Calculated properties

| Formula | Space group | Case | Method | Remark | Result |
|---|---|---|---|---|---|
| Cd2ZnS3 | Imm2 | Al on Zn's site | r2SCAN with HSE06 band edges | - | transition level ε(+/0) measured from the VBM 2.34 eV; transition level ε(+/0) measured down from the CBM 0.03 eV |
| (001) tetragonal InMg2AgTe4 surface | I-42m | half a plane of Mg termination above 2 Te, from the bulk band edges | r2SCAN+rVV10 | - | ionisation energy 6.41 eV |
| AlN | - | Cl migration by the interstitial mechanism, wurtzite, charge +1 | CCSD(T) embedded in RPA+ | this method missed its lab check | migration barrier in all three dimensions 1.60 eV |
| orthorhombic Ga9Pt2Y3 | Immm | neutral Ga vacancy (V(Ga)), Wyckoff position 2d at (0.5, 0, 0.5), in the Ga-rich limit | DFT-r2SCAN | - | change in total magnetization 0.0 μ_B |
| hexagonal Ta6Sr3Si4O26 | P-62m | Si-site Al (Al(Si)) | r2SCAN with HSE06 band edges | further charges may be stable | number of unpaired spins in charge state 0 1; number of unpaired spins in charge state -1 0.00 |
| (001) orthorhombic SnMgCaO4 surface | Imma | Sn2O4 termination above Ca, from the bulk band edges | DFT-r2SCAN | - | EA 3.36 eV |
| Y5Si4 | Pnma | dilute P solute | DFT-r2SCAN | it replaces Si | enthalpy of solution at saturation 0.67 eV; volume change of the host lattice -2.6 Å³ per solute atom |
| monoclinic V2SnSrO8 | C2/c | Sn vacancy (Vac(Sn)) | r2SCAN with HSE06 band edges | further charges may be stable | PL FWHM (300 K, hole capture, initial charge -2) 0.66 eV |